Calculated properties

Compound & Symmetry & System & Functional & Remark & Result \\
\hline
α-V$_2$Zn$_3$O$_8$ & - & holes & HSE06 + spin-orbit coupling & - & 600 K Seebeck coefficient when doped to 1e+18 carriers per cubic centimeter 699 μV/K; 600 K Seebeck coefficient when doped to 1e+19 carriers per cubic centimeter 501 μV/K; 600 K Seebeck coefficient when doped to 1e+20 carriers per cubic centimeter 308 μV/K; 600 K Seebeck coefficient when doped to 1e+21 carriers per cubic centimeter 146 μV/K \\
KBN$_2$H$_6$ & P2$_1$ & holes & r2SCAN + spin-orbit coupling & The holes are so heavy that they may hop rather than move in bands, which the calculation assumes & 600 K Seebeck coefficient when doped to 1e+18 carriers per cubic centimeter 835 μV/K; 600 K Seebeck coefficient when doped to 1e+19 carriers per cubic centimeter 637 μV/K; 600 K Seebeck coefficient when doped to 1e+20 carriers per cubic centimeter 438 μV/K; 600 K Seebeck coefficient when doped to 1e+21 carriers per cubic centimeter 241 μV/K \\
Ga$_2$Ag$_2$TeSe$_3$ & C2 & conduction electrons & HSE06 + spin-orbit coupling & - & 600 K Seebeck coefficient when doped to 1e+18 carriers per cubic centimeter -312 μV/K; 600 K Seebeck coefficient when doped to 1e+19 carriers per cubic centimeter -138 μV/K; 600 K Seebeck coefficient when doped to 1e+20 carriers per cubic centimeter -43 μV/K \\
GeO$_2$ & Ama2 & conduction electrons & HSE06 + spin-orbit coupling & - & 600 K Seebeck coefficient when doped to 1e+18 carriers per cubic centimeter -490 μV/K; 600 K Seebeck coefficient when doped to 1e+19 carriers per cubic centimeter -295 μV/K; 600 K Seebeck coefficient when doped to 1e+20 carriers per cubic centimeter -121 μV/K \\
Ba$_2$BN$_2$F & Pnma & conduction electrons & HSE06 + spin-orbit coupling & - & 600 K Seebeck coefficient when doped to 1e+18 carriers per cubic centimeter -654 μV/K; 600 K Seebeck coefficient when doped to 1e+19 carriers per cubic centimeter -457 μV/K; 600 K Seebeck coefficient when doped to 1e+20 carriers per cubic centimeter -270 μV/K; 600 K Seebeck coefficient when doped to 1e+21 carriers per cubic centimeter -110 μV/K \\
PtCuAsS$_2$ & Cmc2$_1$ & holes & r2SCAN + spin-orbit coupling & The undoped crystal's own electrons and holes change the coefficient by 10 μV/K or more up to 10²⁰ per cm³ at 300 K, up to 10²⁰ at 600 K and up to 10²¹ at 900 K, and the second set's often at heavier doping and lower temperature too. Those values, of which some even have their sign reversed, hang on the overlap, and on giving electrons and holes the same relaxation time. r2SCAN can close a real gap. HSE06 gives these bands a gap of 0.43 eV & 600 K Seebeck coefficient when doped to 1e+18 carriers per cubic centimeter -40 μV/K; 600 K Seebeck coefficient when doped to 1e+19 carriers per cubic centimeter -35 μV/K; 600 K Seebeck coefficient when doped to 1e+20 carriers per cubic centimeter 22 μV/K; 600 K Seebeck coefficient when doped to 1e+21 carriers per cubic centimeter 75 μV/K \\
Zn$_2$SrAs$_2$ & P$\bar{3}$m1 & conduction electrons & HSE06 + spin-orbit coupling & - & 600 K Seebeck coefficient when doped to 1e+18 carriers per cubic centimeter -514 μV/K; 600 K Seebeck coefficient when doped to 1e+19 carriers per cubic centimeter -320 μV/K; 600 K Seebeck coefficient when doped to 1e+20 carriers per cubic centimeter -160 μV/K; 600 K Seebeck coefficient when doped to 1e+21 carriers per cubic centimeter -65 μV/K \\
α-LiBNH$_5$ & - & conduction electrons & r2SCAN + spin-orbit coupling & - & 600 K Seebeck coefficient when doped to 1e+18 carriers per cubic centimeter -518 μV/K; 600 K Seebeck coefficient when doped to 1e+19 carriers per cubic centimeter -322 μV/K; 600 K Seebeck coefficient when doped to 1e+20 carriers per cubic centimeter -144 μV/K \\